First-principles data

With HSE06+D3(BJ), we obtain for a sheet of Sb2S3 [P21/m] (2 layers) a calculated band gap E$_g$ of 1.57 eV. Experimentally, bulk Sb2S3 (orthorhombic) has a band gap of 1.7 eV (0 K, approximate).
Calculations on Be2SiCN4 [I-4] with RS-DDH yield a calculated band gap E$_g$ of 5.39 eV.
With DFT-HSE06, we obtain for a (10$\bar{1}$0)-oriented rhombohedral F$_6$PbZn surface [#148] (film thickness 7.6 Å) a calculated band gap E$_g$ of 2.65 eV.
Calculations on tetragonal BiTaTi$_2$ [#123] with HISS yield a calculated band gap E$_g$ of 0.00 eV.
Calculations on a (100)-oriented tetragonal Ni$_5$Pt$_4$ surface [#139] (film thickness 7.8 Å) with HSEsol yield a calculated band gap E$_g$ of 0.00 eV.
With HSE12, we obtain for a sheet of triclinic AuCoF$_6$ [#2] (3 ML) a calculated band gap E$_g$ of 3.19 eV.
With HISS, we obtain for monoclinic Ir$_2$NiSi$_2$ [#12] a calculated band gap E$_g$ of 0.00 eV.
Calculations on a (110)-oriented monoclinic Bi$_3$CuO$_6$ surface [#10] (film thickness 9.5 Å) with DFT-r2SCAN yield a calculated band gap E$_g$ of 0.42 eV.
With DFT-PBEsol, we obtain for cubic Ag$_3$CuHf$_4$Mg$_4$Zn$_4$ [#215] a calculated band gap E$_g$ of 0.00 eV.
With r2SCANh, we obtain for tetragonal BrSbSr$_2$ [#141] a calculated band gap E$_g$ of 1.76 eV.
Calculations on tetragonal ordered Cu$_2$Mo$_{0.5}$W$_{0.5}$Se$_4$ [#119] with DFT (LDA) yield a calculated band gap E$_g$ of 0.65 eV.
Calculations on orthorhombic Ge$_3$Ti$_2$Zn [#38] with DFT-HSE06 yield a calculated band gap E$_g$ of 0.00 eV.
With DFT-HSE06, we obtain for the (001) surface of BaSr2Pd [Cmcm] (5.2 Å film) a calculated band gap E$_g$ of 0.00 eV.
With DFT-HSE06, we obtain for the (110) surface of Ni2Ge3O8 [C2/m] (9.8 Å film) a calculated band gap E$_g$ of 3.59 eV.
Calculations on monoclinic BeCuGaSe$_3$ [#8] with DFT-HSE06 yield a calculated band gap E$_g$ of 1.81 eV.
Calculations on a (10-10) film of ordered TaW$_{4.5}$Mo$_{0.5}$ (~8 Å slab cut parallel to {211} of the cubic parent structure, with Nb occupying the outermost W sites) with DFT-r2SCAN yield a calculated band gap E$_g$ of 0.00 eV.
Calculations on orthorhombic HfNb$_2$Sb [#63] with HISS yield a calculated band gap E$_g$ of 0.00 eV.
With DFT-HSE06, we obtain for the (11-20) surface of RuRh2Pd [R-3m] (6.7 Å film) a calculated band gap E$_g$ of 0.00 eV.
With DFT-HSE06, we obtain for the (100) surface of Ni3Si [I4/mmm] (8.7 Å film) a calculated band gap E$_g$ of 0.00 eV. In the lab, bulk Ni3Si (Pm-3m) shows a band gap of 0 eV (metallic, no gap).
Calculations on cubic IrTiZn$_2$ [#216] with optB88-vdW yield a calculated band gap E$_g$ of 0.00 eV.
Calculations on a (010)-oriented monoclinic Li$_2$O$_3$Ta surface [#12] (film thickness 4.4 Å) with DFT-HSE06 yield a calculated band gap E$_g$ of 3.01 eV.
Calculations on a (10$\bar{1}$0)-oriented hexagonal CdMgSe$_3$Zn surface [#186] (film thickness 7.2 Å) with DFT-HSE06 yield a calculated band gap E$_g$ of 2.65 eV.
With DFT-HSE06, we obtain for a (100)-oriented tetragonal CuIn$_4$Pd surface [#97] (film thickness 6.6 Å) a calculated band gap E$_g$ of 0.00 eV.
Calculations on a (10-10) film of O$_6$Ti$_2$W (thickness: approx. 13 Å, indexing: ordered cell, substitution: Nb for outermost Ti) with DFT-HSE06 yield a calculated band gap E$_g$ of 0.00 eV.